{"compound": "RbTcO3", "space_group": "#2", "method": "r2SCAN meta-GGA", "energy above hull [meV/atom]": 8, "cohesive energy [eV/atom]": 4.89, "density [g/cm³]": 4.01}
{"compound": "Ag5In", "space_group": "#189", "method": "r2SCAN meta-GGA", "shear modulus [GPa]": 26.7, "Young's modulus [GPa]": 73.4, "Poisson ratio": 0.37, "density [g/cm³]": 10.1, "hydrostatic bulk modulus [GPa]": 97.4, "universal anisotropy index": 0.48}
{"compound": "TlHgNpBr6", "space_group": "P312", "method": "r2SCAN+rVV10", "mean electron mass [electron masses]": 1.10}
{"compound": "MgPt2Sn2", "space_group": "#12", "method": "r2SCAN meta-GGA", "volume [Å³ per atom]": 22.0}
{"compound": "BaRhPtIn2", "space_group": "#129", "method": "r2SCAN meta-GGA", "interband ε2 (3 eV)": 8.0, "interband ε2 (5 eV)": 3.6}
{"compound": "C13H14MnNO3", "space_group": "#5", "method": "r2SCAN+rVV10", "gap slope with pressure [meV/GPa]": 15.9, "computed gap slope with log volume [eV]": -0.21, "computed least direct gap slope with log volume [eV]": -0.20, "hydrostatic bulk modulus [GPa]": 13.1}
{"compound": "Y2Pt3GaAl4", "space_group": "#115", "method": "r2SCAN meta-GGA", "energy of formation [eV per atom]": -1.06}
{"compound": "La2CoGa4Sn2", "space_group": "#139", "system": "119Sn Mössbauer spectrum", "method": "r2SCAN meta-GGA", "isomer shift against CaSnO3 or SnO2 (Sn) [mm/s]": 1.98, "quadrupole splitting (Sn) [mm/s]": -0.05, "field gradient Vzz (Sn) [×10²¹ V/m²]": 0.56, "field gradient's asymmetry (Sn)": 0.71}